Simulation summary

| Crystal | Theory | Remark | Jump rate per path along the easiest diffusion direction at 25 °C [s⁻¹] | Jump rate per path along the easiest diffusion direction at 100 °C [s⁻¹] | Jump rate per path along the easiest diffusion direction at 250 °C [s⁻¹] | Jump rate per path along the easiest diffusion direction at 400 °C [s⁻¹] |
|---|---|---|---|---|---|---|
| B monomer on Ir(100) | transition-state theory on PBEsol with r²SCAN+rVV10's prefactor | the same calculation in r2SCAN+rVV10 missed its lab check on barriers | 3.2e-18 | 4.2e-12 | 4.1e-05 | 0.30 |